First-principles data

compound  case  theory  remark  Q_Bader(Ar), q = +2 [e]
rutile germanium dioxide  Ar in an interstitial position  r2SCAN  the guest may have taken a host atom's site  0.00